Simulation summary

Q: What does GGA-PBEsol give for monoclinic La<sub>3</sub>Y<sub>5</sub>Ge<sub>3</sub>Se<sub>5</sub> [Cm, monoclinic]?
A: The average distance d<sub>avg</sub> from La to the 6 nearest atoms is 2.967 Å and the average distance d<sub>avg</sub> from Y to the 6 nearest atoms is 2.936 Å.